Calculated properties

compound; case; method; remark; magnetic moment within the O's atomic spheres (at 91.66 fs) [μB]; magnetic moment within the O's atomic spheres (at 111.91 fs) [μB]; magnetic moment within the O's atomic spheres (at 131.94 fs) [μB]; magnetic moment within the O's atomic spheres (at 152.13 fs) [μB]
chlorinated m-HfO2(-111) with 2.3 terminal Cl and 6.9 bridging Cl per nm²; recoil ejection of O from the surface, kick 50° from the outward normal at a random open azimuth to the O atom with 3 O-Hf bonds to the surface, 2.20 Å below the highest atom, 1.31 nm² cell at 0 K, single trajectory after a 14.02 eV recoil; r2SCAN molecular dynamics; may be off, as the trajectory didn't conserve energy well; 0.00; 1.44; 1.56; 1.55